1. ScVIr2Sb2 [Pmn21], 193Ir Mössbauer spectrum: r2SCAN ⟨δ⟩ relative to Ir metal 0.49 mm/s
2. B2 PdIn: r2SCAN Pd 4d electron count per atom (filled states) 9.4, centre of gravity of the occupied Pd 4d states with respect to the Fermi energy -3.35 eV, In 5s electron count per atom (filled states) 1.0, centre of gravity of the occupied In 5s states with respect to the Fermi energy -6.81 eV, In 5p electron count per atom (filled states) 2.1, centre of gravity of the occupied In 5p states with respect to the Fermi energy -3.91 eV
3. MoSi2-type TaNi₂: r2SCAN Ta 5d electron count per atom (filled states) 4.1, centre of gravity of the occupied Ta 5d states with respect to the Fermi energy -3.21 eV, Ni 3d electron count per atom (filled states) 8.8, centre of gravity of the occupied Ni 3d states with respect to the Fermi energy -2.27 eV
4. cubic Y₂Pd₆Si [Fm-3m]: r2SCAN average QTAIM charge of Y 1.84 e, average QTAIM charge of Pd -0.81 e, average QTAIM charge of Si 1.18 e